{"formula": "amorphous SiO2 with 4.1 OH per nm²", "case": "full inhibitor layer of octylphosphonic acid (bound by OctPO3H2 + OH* → PC8H18O3* + H2O), 1.45 nm² cell, 4.1 molecules per nm²", "xc": "HSE06-D3(BJ)//r2SCAN+rVV10", "remark": "r2SCAN+rVV10 missed its lab check on layers' densities and losses; one patch of a glass that a learned potential made; the slab has a lower form", "average reaction energy per molecule [eV]": -0.93, "ΔEr of re-attaching the weakest-held molecule [eV]": -0.86}
{"formula": "β-gallia", "case": "C substitutional on O adjacent to a Cl substitutional on O, charge +1, on the O site with 3 Ga at 1.84 to 1.94 Å, atom: C with 1 O at 1.61 Å and 3 Ga at 1.94 to 1.95 Å, part of the defect", "xc": "DFT-r2SCAN", "ground-state partial charge on carbon from Bader analysis [e]": -0.77}
{"formula": "gas-phase reaction BiCl3 → BiCl2 + Cl", "xc": "PBE0-D3(BJ)", "remark": "not checked against measurements", "bond dissociation enthalpy (BDE) at 298 K [kJ/mol]": 300.4, "entropy change of the reaction at 298 K and 1 bar [J/(mol K)]": 136}
{"formula": "aqueous cleavage of the Si-O bond of Si(CH(CH3)2)(OH)2-OSiH3 (a cluster model of a low-k film or a silane's monolayer) by HF with H3O⁺", "case": "3 extra explicit H2O, [preassociated etchant] = 1 M, associative mechanism", "xc": "ωB97M-V/SMD//B3LYP-D4", "remark": "this method missed its lab check", "in vacuo electronic energy contribution to the free energy of activation at 25 °C [kJ/mol]": -73.2, "continuum solvation contribution to the Gibbs energy of activation at 25 °C [kJ/mol]": 72.4, "zero-point energy contribution to the Gibbs free energy of activation at 25 °C [kJ/mol]": 9.0, "ΔH‡_thermal (25 °C, excl. ZPE) [kJ/mol]": -2.0, "activation entropy term −TΔS‡ at 25 °C [kJ/mol]": 60.8}
{"formula": "Ru (0001), bare", "case": "reaction BuPO3H2 → C4H10O3P* + H* (by C-H scission; BuPO3H2 = butylphosphonic acid), 1.01 nm² supercell", "xc": "r2SCAN+rVV10", "remark": "this method missed its lab check on barriers; crowded by its periodic images", "transition-state energy relative to the adsorbed state [eV]": 0.60, "transition-state energy relative to the separated reactants [eV]": -1.18}
{"formula": "AlOF in the amorphous phase", "case": "reaction Al* + 3 F* + 3 CH4(g) → Al vacancy + Al(CH3)3(g) + 3 HF(g) at a top Al atom (originally bonded to 4 F and 2 O), rebuilt surface structure, A_cell = 1.39 nm²", "xc": "rev-vdW-DF2//r2SCAN+rVV10", "remark": "r2SCAN+rVV10 missed its lab check on which materials etch; one site of one small amorphous model", "overall energy of reaction per atom etched [eV]": 10.40}
{"formula": "gaseous BCl2(NH3)", "case": "name: amminedichloroboron", "xc": "ωB97M-V//ωB97X-D3(BJ)", "remark": "not checked against measurements", "VIE [eV]": 6.67, "AIE [eV]": 5.44, "adiabatic electron affinity (optimised anion fragmented but still loosely held together) [eV]": 0.59, "VDE (anion optimizes to a loose complex of fragments) [eV]": 2.46}
{"formula": "PSG with a 1:8 P:Si atomic ratio (modeled as Si32P4O74)", "case": "reaction Si-O + H2O → Si-OH + H-O of one molecule with one Si-O bond, one bond selected for low product energy, r = 1.65 Å, CN(attacked Si) = 4 O, CN(leaving O) = 1 P + 1 Si, angle at the leaving atom 130°", "xc": "r2SCAN on r2SCAN+rVV10 geometries", "remark": "the same calculation in r2SCAN+rVV10 missed its lab check on reaction energies; the glass is a bond-switching model", "reaction energy ΔE referenced to the isolated molecule and the bare glass, negative if favorable [eV]": -0.67}